First-principles data

Task: estimate the r2SCAN meta-GGA result for Zr substituting for Y (ZrY) in barium calcium yttrium telluride (Ba2CaYTe4) (P2/m) (1-in-4 replacement).
Answer: lattice constant a 8.046 Å, length of lattice vector b 4.621 Å, c 8.199 Å, mean distance between the dopant and its 6 nearest neighbours 3.078 Å and ΔV_atom/V_atom -1.067 %

Q: What does DFT (PBEsol) give for the (010) surface of Ag-Cu-Ni-Sn compound AgCuNiSn (Ama2) (slab thickness = 4.5 Å)?
A: The mean density of states in a window of roughly ±0.2 eV centred on EF is 0.507 states/eV per atom.